## an O vacancy with added N near the interface of nitrided SiO2 on the polar faces of 4H-SiC, 0.9 Å into the amorphous SiO2 from interface 1, the Si face, (0001), of 4H-SiC against nitrided SiO2
r²SCAN results
remark: one site in one model; one charge is only metastable; its rebonding leaves an atom further out short of a bond; the same calculation in HSE06 missed its lab check
defect level (+1/0) above EV of 4H-SiC: -0.49 eV